Calculated properties

1. amorphous HfO2 with 6.7 F per nm², ligand transfer F* + AlCl(CH3)2 → CH3* + AlFCl(CH3), which hands CH3 to a top Hf atom (originally bonded to 5 F and 1 O), 1.19 nm² cell: rev-vdW-DF2//r²SCAN+rVV10 (remark: not checked against measurements; one patch of a glass that a learned potential made; the surface is metastable, as it has a lower form) adsorption energy before reaction (negative if bound) -1.63 eV, reaction energy ΔE = E(separated products) − E(separated reactants) 0.34 eV, reaction energy from the separated reactants to the adsorbed products, before desorption -1.03 eV, desorption energy of the volatile product 1.37 eV
2. gas-phase dissociation TeH(OMe)⁻ → TeH⁻ + OCH3: ωB97M-V//ωB97X-D3(BJ) (remark: not checked against measurements) D(0 K) 0.68 eV
3. PdAl2 (Fm-3m), (111) top surface, current along [10-1], single crystal with fully diffuse surfaces: r²SCAN + a Boltzmann size-effect model (remark: not checked against measurements; its bulk resistivity comes from a calculation that missed its lab check) square-wire resistivity at 295 K and 5 nm linewidth 23.5 μΩ cm, square-wire resistivity at 295 K and 10 nm linewidth 14.7 μΩ cm, square-wire resistivity at 295 K and 20 nm linewidth 10.2 μΩ cm
4. decomposition of chemisorbed or physisorbed AlHI2 to surface-bound AlHI and I on Al/Sc-terminated Al3Sc(111): harmonic transition-state theory on rev-vdW-DF2 (remark: this method missed its lab check on barriers) log10(k1/s⁻¹), forward step, T = 200 °C 11.1, log10(k1/s⁻¹), forward step, T = 300 °C 11.3, log10(k1/s⁻¹), forward step, T = 400 °C 11.5, base-10 logarithm of the per-site reverse rate constant in s⁻¹ at 300 °C and unit coverages 10.1, reactive sticking coefficient at 300 °C (log10) 0.0